First-principles data

| crystal | symmetry | method | remark | ρ(300 K) [μΩ-cm] |
|---|---|---|---|---|
| intermetallic ScCu₂Al | Fm3̄m | DFT (r2SCAN) | - | 13 |
| SSb₂Y₃ | P3̄m1 | DFT-PBEsol | - | 37 |
| YPd5Ga | P4/mmm | DFT (r2SCAN) | - | 9 |
| CHf₃N₃Nb | I4mm | DFT-PBEsol | - | 20 |
| CN₂Nb₂V | Cm | DFT (r2SCAN) | - | 36 |
| intermetallic TiTaMoRh | F4̄3m | DFT (r2SCAN) | doubtful: two programs disagree under PBEsol | 12 |
| TiTaNbC₃ (titanium tantalum niobium carbide) | P3̄m1 | DFT (r2SCAN) | - | 25 |
| RhPt3 | P4/mmm | DFT (r2SCAN) | - | 12 |